Calculated properties

InGaAsP (space group P-4m2, No. 115), uniaxial strain ε = +0.75% along [001] / HSE06 / minimum optical phonon frequency ω_min at the Γ point (imaginary modes negative): 54.38 cm-1